First-principles data

## Ba2TiSnO6 (space group Fm-3m)
mBJ results
calculated energy band gap: 3.58 eV

## ZnHf$_3$O (space group Cmcm, orthorhombic)
HISS results
calculated energy band gap: 0.00 eV

## Sn$_2$Si$_4$GeC (space group Pm, monoclinic), at 4.5 GPa
HSE06 results
calculated energy band gap: 0.00 eV

## Mn$_3$NbTi$_2$ (space group P4/mmm, tetragonal), -1.5% uniaxial strain along [001]
MS-B86bl results
calculated energy band gap: 0.00 eV

## PbRb$_2$Te$_2$ (space group Ibam, orthorhombic), -0.75% biaxial strain in the (001) plane
r²SCAN results
calculated energy band gap: 1.76 eV

## orthorhombic perovskite SnSrO$_3$ (space group Pnma, orthorhombic), +1.8% shear strain between [001] and [010]
RS-DDH results
calculated energy band gap: 4.38 eV
lab value: unstrained SnSrO3 (perovskite, Pnma): optical gap 4.06 eV

## WCrNi6 (space group Pmm2), +1% uniaxial strain along [010]
vdW-DF2 results
calculated energy band gap: 0.00 eV

## Sc$_3$Mg$_5$ (space group Cmmm, orthorhombic)
HSE06 results
calculated energy band gap: 0.00 eV

## ordered Ta$_{0.5}$Nb$_{0.5}$N (space group Imm2, orthorhombic), -2% biaxial strain in the (001) plane
PBEsol results
calculated energy band gap: 0.21 eV

## BeP2 (space group P21/c), -0.5% biaxial strain in the (010) plane
r²SCAN results
calculated energy band gap: 1.22 eV

## Nb$_3$TiCN$_3$ (space group P3m1, trigonal), +1.6% biaxial strain in the (0001) plane
r²SCAN+rVV10 results
calculated energy band gap: 0.00 eV

## Ga$_2$As$_2$Se$_3$Te$_3$ (space group P2/m, monoclinic), +0.5% uniaxial strain along [010]
PBEsol results
calculated energy band gap: 0.00 eV

## InGa2Sb3As6 (space group P3m1)
HSE06+D3(BJ) results
calculated energy band gap: 0.00 eV

## Ir4Co4Si3Ge (space group Pm)
HSE06 results
calculated energy band gap: 0.00 eV

## AlCd$_2$Ba (space group Cmcm, orthorhombic)
PBEsol results
calculated energy band gap: 0.00 eV

## Gd2Co2B3C (space group P1), at 6 GPa
HSE06 results
calculated energy band gap: 0.00 eV

## Cr$_2$W$_4$NbZrN$_4$ (space group I4mm, tetragonal)
r²SCAN+rVV10 results
calculated energy band gap: 0.00 eV

## Pt$_3$OsY$_2$Si$_4$ (space group P-4m2, tetragonal), -2.4% biaxial strain in the (001) plane
HSE06 results
calculated energy band gap: 0.00 eV

## ordered Pt$_3$In$_{0.5}$Al$_{0.5}$ (space group P4/mmm, tetragonal)
HSEsol results
calculated energy band gap: 0.00 eV

## As4S3Te3, sheet
HSE06@PBE results
calculated energy band gap: 1.25 eV

## La$_4$SbP$_2$Se (space group P2/m, monoclinic)
r²SCAN results
calculated energy band gap: 0.00 eV

## TiHfSiGe (space group P2$_1$/m, monoclinic)
LDA results
calculated energy band gap: 0.00 eV

## Cu$_3$Ag (space group C2/m, monoclinic)
LDA results
calculated energy band gap: 0.00 eV

## Al$_2$MgGeO$_6$ (space group P-3m1, trigonal)
GW (G0W0@HSE06) results
calculated energy band gap: 3.32 eV